At the PBEsol (partly with r2SCAN force constants) + T-matrix and Boltzmann transport level, Pt on Si's site in 3C-SiC (space group F-43m) (charge +2, no free-carrier scattering) (remark: the same calculation in r2SCAN missed its lab check on dopants that give free carriers; the defect's scattering is probably a little low; from a small supercell, whose images affect the defect strongly) shows a defect concentration giving ΔκL/κL,0 = −10% at 300 K of 1.8e+18 cm⁻³ and a defect concentration giving ΔκL/κL,0 = −50% at 300 K of 3.7e+19 cm⁻³.